Calculated properties

| compound | space group | functional | electron effective mass m* [mₑ] |
|---|---|---|---|
| Cs2AgP | Cmcm | r2SCAN+rVV10 | 0.41 |
| Tl3DySc2S6 | C2/m | r2SCAN | 0.90 |
| RaGdCuSe3 | Cmcm | r2SCAN+rVV10 | 0.58 |
| CePdBi | F-43m | r2SCAN+rVV10 | 0.75 |
| Hg3Se2Cl2 | I2_13 | r2SCAN+rVV10 | 0.32 |
| CeOI2 | R3m | r2SCAN+rVV10 | 47.00 |
| ordered ZnSn0.5Si0.5N2 | I-4 | r2SCAN | 0.22 |
| ordered BaTe0.25Se0.75 | Pmmm | r2SCAN+rVV10 | 0.42 |